| Formula | Symmetry | Theory | Result |
|---|---|---|---|
| CoPtF6 (cobalt platinum fluoride) | R-3, rhombohedral | r²SCAN+U | average spin moment per Co atom including induced moments 3 Bohr magnetons |
| BaMnFeF7 | Cc | r²SCAN+U | average spin moment per Mn atom including induced moments 5 Bohr magnetons; average spin moment per Fe atom including induced moments 5 Bohr magnetons |
| Co-Rh-Al compound CoRhAl2 | P4/mmm, tetragonal | r2SCAN meta-GGA | average spin moment per Co atom including induced moments 0.63 Bohr magnetons |
| Nb-V-Sn compound Nb4VSn2 | R-3m, rhombohedral | r2SCAN meta-GGA | average spin moment per V atom including induced moments 1.29 Bohr magnetons |
| NiCrY2Si2C | Cm, monoclinic | r2SCAN meta-GGA | average spin moment per Cr atom including induced moments 1.46 Bohr magnetons |
| Hg2MnTe3 | P3m1 | r2SCAN meta-GGA | average spin moment per Mn atom including induced moments 4.91 Bohr magnetons |
| BiCuIrO6 (bismuth copper iridium oxide) | Pc, monoclinic | r²SCAN+U | average spin moment per Cu atom including induced moments 1 Bohr magnetons; average spin moment per Ir atom including induced moments 2 Bohr magnetons |
| PaNbMoO6 | P-31c | r2SCAN meta-GGA | average spin moment per Nb atom including induced moments 0.95 Bohr magnetons; average spin moment per Mo atom including induced moments 2.85 Bohr magnetons |
| MgZnNiF6 (magnesium zinc nickel fluoride) | P-31c, trigonal | r²SCAN+U | average spin moment per Ni atom including induced moments 2 Bohr magnetons |
| La-In compound LaIn2 | Imma, orthorhombic | r2SCAN meta-GGA | average spin moment per La atom including induced moments 0.39 Bohr magnetons |
| VBF5 | C2/c, monoclinic | r²SCAN+U | average spin moment per V atom including induced moments 3 Bohr magnetons |
| LiFePO4 | Cmcm | r²SCAN+U | average spin moment per Fe atom including induced moments 4 Bohr magnetons |
| V2FeAg2RbO8 | P-3, trigonal | r²SCAN+U | average spin moment per Fe atom including induced moments 5 Bohr magnetons |
| Co4MnS8 | C2/m | r2SCAN meta-GGA | average spin moment per Mn atom including induced moments 3.3 Bohr magnetons |
| Ca2AlVO5 (calcium aluminum vanadium oxide) | Cm, monoclinic | r²SCAN+U | average spin moment per V atom including induced moments 2 Bohr magnetons |
| Fr2NaCrCl6 | Fm-3m | r²SCAN+U+rVV10 | average spin moment per Cr atom including induced moments 3 Bohr magnetons |
| MoCs2Br5Cl | Fmm2, orthorhombic | r²SCAN+U+rVV10 | average spin moment per Mo atom including induced moments 2 Bohr magnetons |
| K2FeF5 (potassium iron fluoride) | Pnma, orthorhombic | r²SCAN+U | average spin moment per Fe atom including induced moments 5 Bohr magnetons |
| VS4At | P-1, triclinic | r2SCAN meta-GGA | average spin moment per V atom including induced moments 0.49 Bohr magnetons |
| CrRh6Zn5 | Cmmm | r2SCAN meta-GGA | average spin moment per Cr atom including induced moments 2.36 Bohr magnetons |
| BaGeRuO5 | C2/c, monoclinic | r2SCAN meta-GGA | average spin moment per Ru atom including induced moments 1.27 Bohr magnetons |
| Cr-Ni-Ru compound Cr2NiRu | P4/mmm, tetragonal | r2SCAN meta-GGA | average spin moment per Cr atom including induced moments 1.64 Bohr magnetons |
| Na2RuBr6 (sodium ruthenium bromide) | P2_1/c, monoclinic | r²SCAN+rVV10 | average spin moment per Ru atom including induced moments 2 Bohr magnetons |
| CaRuF6 | C2/m | r²SCAN+rVV10 | average spin moment per Ru atom including induced moments 2 Bohr magnetons |
| AgBiNiF6 (silver bismuth nickel fluoride) | P-31c, trigonal | r²SCAN+U | average spin moment per Ni atom including induced moments 2 Bohr magnetons |
| MnCrCl6 (manganese chromium chloride) | C2, monoclinic | r²SCAN+U+rVV10 | average spin moment per Mn atom including induced moments 4 Bohr magnetons; average spin moment per Cr atom including induced moments 3 Bohr magnetons |
| Zr-Co-Al compound Zr2Co3Al | P6_3/mmc, hexagonal | r2SCAN meta-GGA | average spin moment per Co atom including induced moments 0.72 Bohr magnetons |
| K2CuPt2O6 | C2/m | r²SCAN+U | average spin moment per Cu atom including induced moments 1 Bohr magnetons |
| Cs2WOF5 | I4mm | r²SCAN+U | average spin moment per W atom including induced moments 1 Bohr magnetons |
| Cs2MnTe2 (cesium manganese telluride) | Ibam, orthorhombic | r2SCAN meta-GGA | average spin moment per Mn atom including induced moments 4.89 Bohr magnetons |
| Fr2ReI6 | Fm-3m | r²SCAN+rVV10 | average spin moment per Re atom including induced moments 3 Bohr magnetons |
| Sr2InRuO6 | P21/c | r2SCAN meta-GGA | average spin moment per Ru atom including induced moments 3 Bohr magnetons |